Simulation summary

Task: estimate the PBEsol on r2SCAN geometries result for the recoil ejection of GeH2 from the surface of (2×1)-reconstructed Si$_{0.5}$Ge$_{0.5}$(100) surface with one H bonded to each dimer atom and 1.6 HCl per nm² added afterward (kick along the outward normal to the group GeH2 as a whole, which has 1 Ge-Ge and 1 Ge-Si bonds to the surface and whose Ge lies 1.82 Å below the highest atom, 1.22 nm² cell at 0 K) (remark: not checked against measurements).
Answer: rigid separation energy of neutral GeH$_{2}$ from the surface (no atoms relaxed) 4.39 eV

Task: estimate the r2SCAN+rVV10 on r2SCAN geometries result for the recoil ejection of F from the surface of initially bare Si(100), with buckled dimers (p(2×2)), then modified (added F: 1.7 per nm²) (kick along the outward normal to the F atom, which has 1 F-Si bond to the surface and is outermost, 1.18 nm² cell at 0 K) (remark: the same calculation in r2SCAN missed its lab check on differences between elements' cohesive energies).
Answer: single-point removal energy of neutral F with no geometry optimization 5.78 eV

Task: estimate the PBEsol on r2SCAN geometries result for the recoil ejection of O from the surface of amorphous SiO2 with 4.1 Si-CH3 per nm² (kick along the outward normal to the O atom, which has 2 O-Si bonds to the surface and lies 1.86 Å below the highest atom, 1.45 nm² cell at 0 K) (remark: not checked against measurements; a learned potential made the glass).
Answer: single-point removal energy of neutral O with no geometry optimization 9.31 eV